bare W(110), reaction Hf(NMe2)4 → C8H23HfN4* + H* (by C-H scission; Hf(NMe2)4 = tetrakis(dimethylamido)hafnium) at a full inhibitor layer of pentanenitrile (bound by BuCN → C5H8N* + ½ H2; 2.7 per nm²), 1.48 nm² cell
functional: optB88-vdW//r²SCAN+rVV10
remark: not checked against measurements; a product has no bond to the surface, and might desorb
ΔE, separated reactants → adsorbed products: -0.14 eV

bare Ru(0001) slab, reaction Ru(acac)2(CO)2 → Ru(acac)2(CO)* + CO* (Ru(acac)2(CO)2 = bis(acetylacetonato)dicarbonylruthenium) at a full inhibitor layer of butanethiol (bound by BuSH → C4H9S* + ½ H2; 5.7 per nm²), less one molecule per cell,, 1.57 nm² cell, gas at 10 Pa
functional: transition-state theory on rev-vdW-DF2//r²SCAN+rVV10
remark: not checked against measurements; a higher saddle may lie on the way; from a constrained structure, not a true saddle; the inhibitors move aside, over an unknown barrier; with estimated vibrations
Arrhenius activation energy at 250 °C, relative to the adsorbed state: 2.97 eV
lg(k/s⁻¹) for the reaction starting from the adsorbed state, 250 °C: -17.2
log10 of the forward turnover frequency in s⁻¹ at 250 °C, neglecting the reverse reaction: -26.4